First-principles data

the Th-Cu-In compound ThCu5In (space group #62) was studied in DFT-r2SCAN, where its net magnetic moment equals 0.00 μB per atom.
HfTaAlC (hafnium tantalum aluminum carbide) (space group #186) was studied in DFT-r2SCAN, where its net magnetic moment equals 0.00 μB per atom.
BaMg7Cd24Te32 (space group Fmm2) was studied in HSEsol, where its net magnetic moment equals 0.00 μB per atom.
Within DFT-r2SCAN, the Mg-Ag-Sn compound MgAg3Sn (space group #63) is found to have a net magnetic moment of 0.00 μB per atom.
Ba8ScCr7F40 (barium scandium chromium fluoride) (space group #1) was studied in r2SCAN+U (remark: the magnetic order is undecided), where its net magnetic moment equals 0.05 μB per atom.
C2 La1 Na1 O6 (space group #26) was studied in DFT-r2SCAN, where its net magnetic moment equals 0.00 μB per atom.
Within HSEsol, BaCa7Sn4Se16 (barium calcium tin selenide) (space group #12) is found to have a net magnetic moment of 0.00 μB per atom.
Y4Ge3 (yttrium germanide) (space group #220) was studied in revTPSS, where its net magnetic moment equals 0.00 μB per atom.